Computed values

Compound; Symmetry; Case; Theory; Remark; Result
HfZrO4; Pc; Ga–La complex (Ga_Hf–La_Zr), alloy with ordered site occupancy; HSE06 hybrid DFT; "some electrons of Ga_Hf–La_Zr(-4) may be the host's own; the host may rearrange around Ga_Hf–La_Zr(-4)"; "(2-/4-) defect level above the top of the valence band 5.44 eV; (2-/4-) defect level below the bottom of the conduction band 0.14 eV"
Cd2SeS; P-4m2; Li substituting for Cd; DD-RSH-CAM; further charges may be stable; "(+/-) defect level above the top of the valence band 0.55 eV; (+/-) defect level below the bottom of the conduction band 1.71 eV"
Cs2Te3; Cmc21; F substituting for Te, on the 8b lattice site at 0.25, 0.33, 0.85; HSE06 hybrid DFT; -; "(+/0) defect level above the top of the valence band 0.51 eV; (+/0) defect level below the bottom of the conduction band 0.65 eV; (0/-) defect level above the top of the valence band 0.81 eV; (0/-) defect level below the bottom of the conduction band 0.36 eV"
CuScSb2S5; Cmc21; N substituting for S, position 4a, x/a = 0, y/b = 0.21, z/c = 0.8; HSE06 hybrid DFT; -; "(0/-) defect level above the top of the valence band 0.03 eV; (0/-) defect level below the bottom of the conduction band 1.55 eV"
zinc-blende BeS; F-43m; Li on Be's site; r2SCAN with HSE06 band edges; further charges may be stable; "(0/-) defect level above the top of the valence band 0.94 eV; (0/-) defect level below the bottom of the conduction band 3.15 eV"
InGa7N8; Cm; Si substituting for Ga, on the 4b lattice site at 0.25, 0.25, 0.5; r2SCAN with HSE06 band edges; -; "(+/0) defect level above the top of the valence band 2.67 eV; (+/0) defect level below the bottom of the conduction band 0.02 eV"
Al2Ge2O7; C2/c; Mg on Al's site; DD-RSH-CAM; -; "(3+/2+) defect level above the top of the valence band 2.14 eV; (3+/2+) defect level below the bottom of the conduction band 5.80 eV; (0/-) defect level above the top of the valence band 3.17 eV; (0/-) defect level below the bottom of the conduction band 4.77 eV"
diamond-cubic Ge; -; Bi–O complex (Bi_Ge–O_i); r2SCAN meta-GGA; the host may rearrange around Bi_Ge–O_i(-1); (+/-) defect level above the top of the valence band 0.53 eV
HgZnSe2; I-42d; Li substituting for Hg; r2SCAN+rVV10 with HSE06 band edges; -; "(0/-) defect level above the top of the valence band 0.02 eV; (0/-) defect level below the bottom of the conduction band 0.98 eV"
CaGeO3 wollastonite; P-1; Sb substituting for Ge, 2i position, fractional coordinates 0.23, 0.11, 0.32; r2SCAN with HSE06 band edges; -; "(+/0) defect level above the top of the valence band 3.05 eV; (+/0) defect level below the bottom of the conduction band 2.38 eV; (0/-) defect level above the top of the valence band 3.37 eV; (0/-) defect level below the bottom of the conduction band 2.05 eV"
3C-SiC; -; B–vacancy complex (B_C–v_Si); r2SCAN meta-GGA; "B_C–v_Si(0) can rearrange into a lower defect; B_C–v_Si(-1) can rearrange into a lower defect"; (0/-) defect level above the top of the valence band 0.79 eV
Ba3Sn2P4; P21/c; Ge substituting for P, 4e site (0.47, 0.07, 0.28); r2SCAN+rVV10 with HSE06 band edges; -; "(+/0) defect level above the top of the valence band 0.19 eV; (+/0) defect level below the bottom of the conduction band 1.16 eV; (0/-) defect level above the top of the valence band 0.63 eV; (0/-) defect level below the bottom of the conduction band 0.71 eV"
tetragonal SrSnO3; I4/mcm; H interstitial defect; DD-RSH-CAM; -; "(+/0) defect level above the top of the valence band 4.80 eV; (+/0) defect level below the bottom of the conduction band 0.01 eV"
Bi2O2(SeO4); Ccce; Sn on Bi's site; r2SCAN with HSE06 band edges; further charges may be stable; "(+/-) defect level above the top of the valence band 2.26 eV; (+/-) defect level below the bottom of the conduction band 1.27 eV"
wurtzite BeO; P63mc; V on Be's site; r2SCAN with HSE06 band edges; -; "(0/-) defect level above the top of the valence band 7.54 eV; (0/-) defect level below the bottom of the conduction band 2.03 eV; (-/2-) defect level above the top of the valence band 8.97 eV; (-/2-) defect level below the bottom of the conduction band 0.60 eV; (2-/3-) defect level above the top of the valence band 9.11 eV; (2-/3-) defect level below the bottom of the conduction band 0.47 eV"
YSi3N5; P212121; V on Y's site; r2SCAN with HSE06 band edges; further charges may be stable; "(+/0) defect level above the top of the valence band 1.15 eV; (+/0) defect level below the bottom of the conduction band 3.99 eV; (0/-) defect level above the top of the valence band 2.61 eV; (0/-) defect level below the bottom of the conduction band 2.54 eV; (-/2-) defect level above the top of the valence band 4.76 eV; (-/2-) defect level below the bottom of the conduction band 0.38 eV"